First-principles data

Formula	Symmetry	System	Functional	Result	lab value
HfSnO4	P2/c, no. 13	-	a calculation of effective masses (r²SCAN on HSE06's structure, without spin-orbit coupling)	energy separation between the CBM and the opposite-spin conduction band edge 0.00 eV; CB to CB+1 separation ΔE at the CBM k-point 1.23 eV; smallest energy separation to the next band among states near the valence band maximum 0.00 eV; hole effective mass in the lightest direction 2.42 m0; mh* along the heaviest direction 3.25 m0; magnitude of the exchange splitting of the valence band edge 0.00 eV	-
CuAlTeS	Cc, no. 9	-	r²SCAN+rVV10	bulk elastic modulus 72 GPa	-
HfSiO4	I41/amd	-	an optimally tuned hybrid (PBE-based, with a spin-orbit correction)	computed energy difference ΔEg between the smallest direct and fundamental band gaps using the optimally tuned (OT) hybrid 0.40 eV	-
ZnMnFe4O8	F-43m	-	r²SCAN+U, with HSE06's ε∞	maximum thickness-extensional electromechanical coupling k_t² 0.1 %; g33,max 6.2 mV m/N; (e31,f²/ε)_max 0.1 GPa; maximum thickness-shear electromechanical coupling coefficient k² 0.1 %	-
Y2ZrO5	C2/c, no. 15	-	r²SCAN	computed band gap Eg 3.86 eV	-
Ba2TiOF6	C2/m	(001) surface	r²SCAN+U+rVV10	γ_surf 0.46 J m⁻²	-
PbBi2Se4	R-3m, no. 166	-	HSE	computed band gap Eg 0.90 eV	band gap = 0.32 eV
Zr6Sn2O	P4/mnc, no. 128	(100) surface	r²SCAN	γ_surf 1.60 J m⁻²	-